Zn4RhZr5 (P4/mmm); GGA-PBEsol; compression modulus: 128 GPa
Rh2MgCa2 (C2/m); GGA-PBEsol; compression modulus: 69 GPa
AgCuBa4O8 (Cmmm); MACE-MPA-0 (machine-learned potential); compression modulus: 86 GPa
NaHgF3 (R3c); GGA-PBEsol; compression modulus: 44 GPa
RhLaMgGe2 (I-4m2); GGA-PBEsol; compression modulus: 102 GPa
SrAu8Ag3 (Cm); GGA-PBEsol; compression modulus: 108 GPa
Cs3KAg2SbAs (Pm); MACE-MPA-0 (machine-learned potential); compression modulus: 15 GPa
Zn6MgO7 (R3m); MACE-MPA-0 (machine-learned potential); compression modulus: 128 GPa
PdTi5 (Cmmm); GGA-PBEsol; compression modulus: 133 GPa
In2SrBaI6 (R3); GGA-PBEsol; compression modulus: 14 GPa
Ba4SeSTe2 (Pmm2); GGA-PBEsol; compression modulus: 37 GPa
Au6Pd2Sr7Ba (Fmm2); MACE-MPA-0 (machine-learned potential); compression modulus: 35 GPa
Cr2Zr2HfN5 (C2/m); GGA-PBEsol; compression modulus: 244 GPa
Al2Co4SiGe3 (Cm); PET-OMat-S (machine-learned potential); compression modulus: 148 GPa
Bi4Ni4Ce3La (P-43m); PET-OMat-S (machine-learned potential); compression modulus: 73 GPa
NiCu8Ga6 (R-3); GGA-PBEsol; compression modulus: 116 GPa